We ran DFT (r2SCAN) on Ti4NbN5 (space group I4/m) ((001) biaxial strain, ε = -3%) and found that its strain normal to the (001) plane is 1.293 %.

When rutile tin(IV) oxide (space group P42/mnm) ((001) biaxial strain, ε = -1%) is calculated with DFT (PBE), the strain normal to the (001) plane is 0.708 %.

We ran DFT (PBEsol) on chalcopyrite CuInSe2 (space group I-42d) (+3% biaxial strain in the (001) plane) and found that its strain normal to the (001) plane is -4.050 %.

We ran DFT (PBE) on BaSrRu2O6 (space group P4/mmm) (-1.5% biaxial strain in the (001) plane) and found that its strain normal to the (001) plane is 0.929 %.

We ran DFT (PBE) on MgSb2O6 (magnesium antimonate) (space group P42/mnm) ((001) biaxial strain, ε = -1.5%) and found that its strain normal to the (001) plane is 0.916 %.

When RhCd2 (space group P4/mmm) ((001) biaxial strain, ε = +1.6%) is calculated with DFT (PBEsol), the strain normal to the (001) plane is -1.319 %.

We ran DFT (PBE) on MoWO6 (space group P4/mmm) ((001) biaxial strain, ε = +0.5%) and found that its strain normal to the (001) plane is -0.076 %.

When Cd2TeSe (space group P-4m2) ((001) biaxial strain, ε = -4.5%) is calculated with DFT (PBE), the strain normal to the (001) plane is 5.845 %.

We ran DFT (PBE) on SrNi2As2 (space group I4/mmm) ((001) biaxial strain, ε = -1.2%) and found that its strain normal to the (001) plane is 1.974 %.

We ran DFT (r2SCAN) on HfAgGa2 (space group P4/mmm) ((001) biaxial strain, ε = -3%) and found that its strain normal to the (001) plane is 2.877 %.

We ran DFT (r2SCAN) on CdSnSb2 (space group I-42d) ((001) biaxial strain, ε = -1.5%) and found that its strain normal to the (001) plane is 1.773 %.

We ran DFT (r2SCAN) on AlSiGeTaO8 (space group I-4m2) ((001) biaxial strain, ε = +0.5%) and found that its strain normal to the (001) plane is -0.354 %.

We ran DFT (PBEsol) on La2FeCoSi2 (space group P-4m2) ((001) biaxial strain, ε = -0.75%) and found that its strain normal to the (001) plane is 0.806 %.

When Ti2Ru4IrAl3 (space group P4mm) (-2.4% biaxial strain in the (001) plane) is calculated with DFT (PBEsol), the strain normal to the (001) plane is 1.935 %.

We ran DFT (PBEsol) on Pb2ZrTiO6 (lead zirconate titanate 50/50) (space group P4mm) ((001) biaxial strain, ε = +2.4%) and found that its strain normal to the (001) plane is -3.126 %.

When CoCuAl3 (space group I4mm) ((001) biaxial strain, ε = -2%) is calculated with DFT (PBEsol), the strain normal to the (001) plane is 3.379 %.

When LaSi2NbO8 (space group I-4m2) ((001) biaxial strain, ε = +0.75%) is calculated with DFT (PBE), the strain normal to the (001) plane is -0.406 %.

When KLaTi2O6 (space group I-42m) ((001) biaxial strain, ε = +1.5%) is calculated with DFT (PBEsol), the strain normal to the (001) plane is -1.061 %.

When YTiGe (space group P4/nmm) (-2.4% biaxial strain in the (001) plane) is calculated with DFT (PBEsol), the strain normal to the (001) plane is 1.652 %.

We ran DFT (r2SCAN) on SrLaCuO4 (space group I4mm) (-3% biaxial strain in the (001) plane) and found that its strain normal to the (001) plane is 3.691 %.

When Nb4CN2 (space group I4/mmm) ((001) biaxial strain, ε = -1.5%) is calculated with DFT (r2SCAN), the strain normal to the (001) plane is 0.818 %.

We ran DFT (PBE) on K2NaMnF6 (space group I4/mmm) ((001) biaxial strain, ε = +1.2%) and found that its strain normal to the (001) plane is -0.655 %.

We ran DFT (PBEsol) on Hg4S3Te (space group I-42m) ((001) biaxial strain, ε = +2.4%) and found that its strain normal to the (001) plane is -3.674 %.

We ran DFT (PBEsol) on KLaRuO4 (space group I4mm) (+1.5% biaxial strain in the (001) plane) and found that its strain normal to the (001) plane is -0.825 %.

We ran DFT (PBE) on HfGeSi2O8 (space group I-4m2) ((001) biaxial strain, ε = -0.8%) and found that its strain normal to the (001) plane is 0.609 %.

When BaCaTi2O6 (space group P4mm) ((001) biaxial strain, ε = +1%) is calculated with DFT (PBE), the strain normal to the (001) plane is -2.644 %.

When AgLi3H8N4 (space group I-4) ((001) biaxial strain, ε = -3%) is calculated with DFT (PBEsol), the strain normal to the (001) plane is 1.792 %.

When Ca2CuO2Cl2 (CCOC) (space group I4/mmm) ((001) biaxial strain, ε = -2.4%) is calculated with DFT (PBEsol), the strain normal to the (001) plane is 4.133 %.

We ran DFT (PBE) on Au2ClBr (space group I41md) (-1.2% biaxial strain in the (001) plane) and found that its strain normal to the (001) plane is 1.000 %.

We ran DFT (PBEsol) on Sr2HfTiO6 (space group I4/m) ((001) biaxial strain, ε = -0.5%) and found that its strain normal to the (001) plane is 0.312 %.

We ran DFT (PBE) on Ti2Rh3Co3 (space group P-4m2) ((001) biaxial strain, ε = +1%) and found that its strain normal to the (001) plane is -1.108 %.

We ran DFT (PBEsol) on Pb3ZrTi2O9 (space group P4mm) (+1% biaxial strain in the (001) plane) and found that its strain normal to the (001) plane is -1.667 %.